First-principles data

Task: estimate the DFT (r2SCAN) result for HfPd3 (R-3m) (on the lattice of HfNi3).
Answer: density of states N(E) averaged over approximately EF ± 0.4 eV 0.171 states/eV per atom